## Sr2Cu2ZnO2Se2 in I4/mmm, (100) surface, 6.0 Å film
HSE06 results
mean nearest-neighbor separation: 2.298 Å
distance between the top and bottom atomic planes of the slab: 4.533 Å
shortest interatomic distance d_min: 2.006 Å

## tetragonal LaSc5Al4(110) slab in P4/mmm, 9.5 Å thick
PBEsol results
specific surface energy: 1.34 J m⁻²

## cotunnite-type MnF2(010) slab in Pnma, 10.5 Å thick
LDA results
remark: not the ground state; doubtful: it includes the strain energy of another functional's geometry
specific surface energy: 0.71 J m⁻²

## hexagonal SnZnSe2 in P63mc, atomically thin sheet, 2-layer slab
r2SCAN+D3(BJ) results
mean nearest-neighbor separation: 2.546 Å
thickness d from the bottommost to the topmost atom: 12.92 Å
average interlayer distance d: 8.058 Å

## tetragonal Sc5PtAu4(110) slab in P4/mmm, 9.4 Å thick
r2SCAN+SOC results
remark: doubtful: it includes the strain energy of another functional's geometry
specific surface energy: 1.23 J m⁻²

## tetragonal LaRhGa in P4/nmm, neutral H_i, 24-atom supercell, referenced to the pure elements
SOGGA results
remark: doubtful: it includes the strain energy of another functional's geometry
formation enthalpy: -0.71 eV

## orthorhombic Rb2PdF3Br(110) slab in Amm2, 7.2 Å thick
HISS results
remark: doubtful: it includes the strain energy of another functional's geometry
specific surface energy: 0.18 J m⁻²

## RbCrVCl6, (11-20)-oriented film, roughly 9 Å in thickness, outermost Cl sites occupied by I
r2SCAN results
largest local spin magnetic moment μ_spin: 3.561 μB

## Co in P6/mmm, (0001) surface, 8.8 Å film
LDA results
electronic DOS in a window of about ±0.2 eV centered on the Fermi energy: 1.117 states/eV per atom
spin polarization P close to the Fermi level: -53.76 %
largest local spin magnetic moment μ_spin: 1.722 μB
magnetocrystalline anisotropy energy (MAE, easy axis positive): -0.021 meV atom⁻¹
MCA energy per film area (positive: easy axis, negative: easy plane): -0.290 mJ/m²
mL (most magnetic element): 0.065 μB

## orthorhombic Ti3Rh6Sn2Ge in Immm
optB88-vdW results
electronic DOS in a window of about ±0.4 eV centered on the Fermi energy: 0.572 states/eV per atom

## monoclinic Pb2Sn2SeTe3 in C2/m
HSE06 results
computed smallest valence-to-conduction band gap at the same k-point: 0.565 eV

## trigonal KLiPdCl6(11-20) slab in P312, 9.4 Å thick
r2SCAN results
mean nearest-neighbor separation: 2.386 Å
distance between the top and bottom atomic planes of the slab: 8.108 Å
shortest interatomic distance d_min: 2.268 Å